Simulation summary

r2SCAN gives NaBeBO3 (P-1) an electron mass (at 10° from c) of 0.46 m_e, an electron mass (at 18° from a) of 0.57 m_e and an electron mass (at 11° from the normal to the ac plane) of 0.62 m_e. r2SCAN predicts that Sr2SiO4 (P21/m) has an electron mass (along b) of 0.38 m_e, an electron mass (at 7° from the normal to the bc plane) of 0.46 m_e and an electron mass (at 7° from c) of 0.57 m_e. r2SCAN+U gives CsCr3O8 (Pnma) an electron mass (along b) of 2.3 m_e. r2SCAN+rVV10 predicts that BaSrSn2Se4 (P2/m) has an electron mass (along a) of 0.21 m_e, an electron mass (along b) of 0.21 m_e and an electron mass (normal to the ab plane) of 0.75 m_e. r2SCAN+rVV10 gives CsBiMgI6 (P312) an electron mass (in the ab plane) of 1.5 m_e and an electron mass (along c) of 1.6 m_e. r2SCAN+U gives CaFeGaO4 (Cmcm) an electron mass (along b) of 4.8 m_e and an electron mass (along a) of 10 m_e. r2SCAN+U+rVV10 predicts that Rb2Cu2MnCl6 (C2/m) has an electron mass (along b) of 0.37 m_e, an electron mass (at 16° from c) of 0.52 m_e and an electron mass (at 16° from the normal to the bc plane) of 0.56 m_e. r2SCAN predicts that Y2ZrO5 (Pnma) has an electron mass (along b) of 0.64 m_e, an electron mass (along a) of 0.85 m_e and an electron mass (along c) of 0.97 m_e. r2SCAN+rVV10 gives TlLaS2 (R-3m) an electron mass (in the ab plane) of 1.5 m_e and an electron mass (along c) of 2.2 m_e. r2SCAN+rVV10 predicts that Rb3PaU3Te8 (R-3m) has an electron mass (in the ab plane) of 3.0 m_e and an electron mass (along c) of 12 m_e. r2SCAN gives Rb3Ac2PuO6 (C2/m) an electron mass (at 3° from a) of 0.39 m_e and an electron mass (across that direction) of 0.50 m_e. r2SCAN+rVV10 gives KPmSe2 (R-3m) an electron mass (in the ab plane) of 0.46 m_e and an electron mass (along c) of 0.72 m_e.